Simulation summary

We ran PET-OMat-S (machine-learned potential) on Fe$_{5}$MoGe$_{2}$ (P$\bar{4}$m2) and found that its elastic Debye temperature is 384.9 K. When InZn (Fd-3m) is calculated with HSE06, the density of states within about 0.2 eV of the Fermi level is 0.312 states/eV per atom. When As2S5 (Fdd2) is calculated with SCAN+rVV10, the electron effective mass is 0.81 m_e. We ran PBEsol on Co$_{3}$Al (I4/mmm) and found that its density of states within about 0.4 eV of the Fermi level is 1.174 states/eV per atom, its spin polarisation near the Fermi level is -63.56 % and its largest spin moment on one atom is 1.706 μB. When ordered Mg$_{0.25}$Cd$_{0.75}$S (C2/m) is calculated with r2SCAN, the mean distance from the S site to its 6 nearest neighbours is 2.700 Å. When Ga$_{3}$BN$_{2}$P$_{2}$ (P$\bar{4}$m2) (using the Al$_{3}$BN$_{2}$P$_{2}$ cell parameters) is calculated with MACE-MPA-0 (machine-learned potential), the lowest optical phonon at the zone centre (negative if imaginary) is 98.54 cm⁻¹. When YLuGe$_{2}$O$_{7}$ (C2) is calculated with PBEsol (remark: doubtful: the cells may differ in a second way, such as a distortion that only some of them made, so their differences needn't come from the stated change), the mean electronic relative permittivity is 3.600. We ran revTPSS on HfVBr$_{6}$ (P$\bar{3}$1m) (remark: doubtful: it includes the strain energy of another functional's geometry) and found that its formation energy is -1.33 eV/atom. We ran r2SCAN on Mo$_{2}$C (molybdenum hemicarbide) (P$\bar{3}$m1) and found that its volume is 12.5 Å³/atom. We ran r2SCAN on ordered TaW$_{0.5}$Mo$_{0.5}$ (Fm$\bar{3}$m) and found that its electron-phonon coupling constant λ is 0.413 and its electrons' mean free path at 300 K is 12.08 nm. We ran PET-OMat-S (machine-learned potential) on TlBiTe$_{2}$ (thallium bismuth ditelluride) (R3m) (remark: without LO-TO splitting) and found that its highest zone-center phonon is 113 cm-1. When ZnCrF$_{6}$ (R$\bar{3}$) (+1.2% axial strain in the [0001] direction) is calculated with HSE06, the mean transverse strain is -0.588 %. When CaLa$_{2}$Ir (R$\bar{3}$m) is calculated with PET-OMat-S (machine-learned potential), the elastic constant C44 is 8.07 GPa, the Poisson's ratio (Hill average) is 0.301, the longitudinal speed of sound in a polycrystal is 2.556 km/s, the transverse speed of sound in a polycrystal is 1.363 km/s and the elastic Debye temperature is 135.3 K. When ordered Hf$_{0.75}$Zr$_{0.25}$IrAs (P$\bar{4}$3m) is calculated with r2SCAN, the highest zone-centre vibration of the computed cell is 241.4 cm⁻¹ and the energy of mixing from ZrIrAs and HfIrAs in the F-43m structure is -0.113 meV/atom. We ran PET-OMat-S (machine-learned potential) on ordered In$_{0.4}$Ga$_{0.2}$Al$_{0.4}$As (R3m) (pressurized to 1 GPa) (remark: without LO-TO splitting) and found that its highest zone-center phonon is 362 cm-1. We ran LDA on Pb3SnTi2O9 (P4mm) (remark: doubtful: it includes the strain energy of another functional's geometry) and found that its formation energy is -2.34 eV/atom. When TiSTe (P$\bar{3}$m1) (under biaxial strain of -4.5% in the (0001) plane, other dimensions fixed) is calculated with r2SCAN+rVV10, the mean distance to the nearest neighbour is 2.565 Å, the shortest distance from S to its first shell of neighbours is 2.418 Å and the longest distance from S to its first shell of neighbours is 2.418 Å. When Li$_{2}$ZnSiSe$_{2}$S$_{2}$ (C2) is calculated with MACE-MPA-0 (machine-learned potential), the shear modulus (Hill average) is 18.01 GPa, the Young's modulus (Hill average) is 46.56 GPa, the Poisson's ratio (Hill average) is 0.293, the longitudinal speed of sound in a polycrystal is 4.390 km/s, the transverse speed of sound in a polycrystal is 2.377 km/s and the elastic Debye temperature is 284.2 K. We ran GAM on MgInCl$_{3}$ (Pm$\bar{3}$m) and found that its mean electronic relative permittivity is 3.584, its long-wavelength refractive index (mean over directions) is 1.893 and its birefringence (extraordinary less ordinary index) is 0.000. We ran PET-OMat-S (machine-learned potential) on ordered Ti$_{0.5}$Zr$_{0.5}$VN$_{2}$ (P3m1) and found that its volume is 11.7 Å³/atom. We ran MS-B86bl on ordered HgGaS$_{1.5}$Se$_{0.5}$ (Cm) (using the In$_{2}$Ga$_{2}$S$_{3}$Se cell parameters) and found that its density of states within about 0.2 eV of the Fermi level is 0.416 states/eV per atom. We ran PET-OMat-S (machine-learned potential) on LuPdAs (Pnma) and found that its shear modulus (Hill average) is 50.05 GPa, its Young's modulus (Hill average) is 130.2 GPa, its highest zone-centre vibration of the computed cell is 204.0 cm⁻¹, its Poisson's ratio (Hill average) is 0.301, its longitudinal speed of sound in a polycrystal is 4.076 km/s and its transverse speed of sound in a polycrystal is 2.177 km/s. When LiZrIrSn (F$\bar{4}$3m) is calculated with PBEsol, the electron effective mass is 0.53 m_e. We ran MACE-MPA-0 (machine-learned potential) on Ca$_{2}$RhPdGa (Imm2) and found that its bulk modulus is 64 GPa. When ordered MgLaLiSi$_{1.5}$Ge$_{0.5}$ (C2) is calculated with PBEsol, the bulk modulus is 63 GPa. We ran HISS on Zr2Sn (I4/mcm) and found that its theoretical band gap is 0.00 eV. When Ba$_{2}$AgCuSb$_{2}$ (P$\bar{6}$m2) is calculated with HSE06, the lowest optical phonon at the zone centre (negative if imaginary) is 58.36 cm⁻¹. We ran rVV10 on Hf$_{4}$AsPTe$_{4}$ (C2/m) and found that its density of states within about 0.4 eV of the Fermi level is 0.354 states/eV per atom, its shear modulus (Hill average) is 27.03 GPa, its Young's modulus (Hill average) is 67.32 GPa, its highest zone-centre vibration of the computed cell is 324.3 cm⁻¹, its energy of mixing from Hf2PTe2 and Hf2AsTe2 in the R-3m structure is 0.804 meV/atom and its Poisson's ratio (Hill average) is 0.245. When BAl$_{2}$PAs$_{2}$ (Immm) is calculated with HSE06, the volume is 15.8 Å³/atom. When Mg$_{4}$Cd$_{2}$TeSe$_{5}$ (P1) is calculated with PBEsol, the electron effective mass is 0.15 m_e. We ran LDA on LiMgTeI (R3m) and found that its elastic constant C13 is 19.41 GPa, its elastic constant C33 is 36.49 GPa, its elastic constant C44 is 6.27 GPa, its Poisson's ratio (Hill average) is 0.371, its longitudinal speed of sound in a polycrystal is 3.186 km/s and its transverse speed of sound in a polycrystal is 1.444 km/s. When AgAu$_{5}$Ga$_{2}$ (I4/mmm) is calculated with HSE06 (remark: doubtful: it relaxed to a cell whose proportions differ from the given one's by over 8%), the density of states within about 0.2 eV of the Fermi level is 0.283 states/eV per atom.